{"formula": "Mn₅Ge₃O₁₂", "sg": "I4₁/a", "xc": "r2SCAN+U", "D_calc [g/cc]": 5.13, "signed distance to the hull of all other phases (positive above) [meV/atom]": 28}
{"formula": "rock-salt InTe", "xc": "DFT (r2SCAN)", "D_calc [g/cc]": 6.66, "signed distance to the hull of all other phases (positive above) [meV/atom]": 90, "energy of cohesion [eV atom⁻¹]": 2.72, "electronic DOS g(EF) [per eV per atom]": 0.46, "experimental value": "InTe (tetragonal, I4/mcm): density = 6.29 g/cm³"}
{"formula": "Li₁₂Ca₂La₂Te₃", "sg": "R3̄m", "xc": "DFT (r2SCAN)", "D_calc [g/cc]": 2.82, "signed distance to the hull of all other phases (positive above) [meV/atom]": 61, "energy of cohesion [eV atom⁻¹]": 2.53, "electronic DOS g(EF) [per eV per atom]": 0.41}
{"formula": "Gd₂O₃", "sg": "C2/m", "xc": "DFT (r2SCAN)", "D_calc [g/cc]": 8.34, "signed distance to the hull of all other phases (positive above) [meV/atom]": 31, "energy of cohesion [eV atom⁻¹]": 7.00, "experimental value": "Gd2O3 (Ia-3): density = 7630 kg/m³"}
{"formula": "Ru₄Ge₃Si", "sg": "R3", "case": "nonmagnetic calculation", "xc": "DFT (r2SCAN)", "D_calc [g/cc]": 9.64, "energy of cohesion [eV atom⁻¹]": 5.53}
{"formula": "K₃TeSeSCl", "sg": "Pm", "xc": "r2SCAN+rVV10", "D_calc [g/cc]": 2.93, "signed distance to the hull of all other phases (positive above) [meV/atom]": 50, "energy of cohesion [eV atom⁻¹]": 3.07}
{"formula": "MgCoCrS₄", "sg": "Imma", "xc": "DFT (r2SCAN)", "D_calc [g/cc]": 3.53, "signed distance to the hull of all other phases (positive above) [meV/atom]": 62, "energy of cohesion [eV atom⁻¹]": 4.09}
{"formula": "AgCuWTe₄", "sg": "I222", "xc": "DFT (r2SCAN)", "D_calc [g/cc]": 6.59, "signed distance to the hull of all other phases (positive above) [meV/atom]": 41, "energy of cohesion [eV atom⁻¹]": 3.46}
{"formula": "IrPO₄", "sg": "Imma", "xc": "DFT (r2SCAN)", "D_calc [g/cc]": 6.37, "signed distance to the hull of all other phases (positive above) [meV/atom]": 69, "energy of cohesion [eV atom⁻¹]": 5.22}
{"formula": "In₂Ga₂GeSiAs₄", "sg": "Imm2", "xc": "r2SCAN+rVV10", "D_calc [g/cc]": 5.27, "signed distance to the hull of all other phases (positive above) [meV/atom]": 51, "energy of cohesion [eV atom⁻¹]": 3.52}
{"formula": "ScGa₂", "sg": "Cmcm", "xc": "BEEF-vdW", "D_calc [g/cc]": 5.48, "electronic DOS g(EF) [per eV per atom]": 0.50}
{"formula": "GaSe", "sg": "P3̄m1", "xc": "vdW-DF-cx", "D_calc [g/cc]": 5.04, "signed distance to the hull of all other phases (positive above) [meV/atom]": 5, "experimental value": "GaSe (hexagonal, P63/mmc): density = 5.03 g/cm³"}